Simulation summary

Q: What does r2SCAN give for Ag3YS2Cl2 (space group R-3m, rhombohedral)?
A: The bulk modulus is 59 GPa.

Task: estimate the r2SCAN+rVV10 result for the strontium calcium yttrium oxide Sr6Ca2YO9 (space group P-3m1, trigonal).
Answer: bulk modulus 108 GPa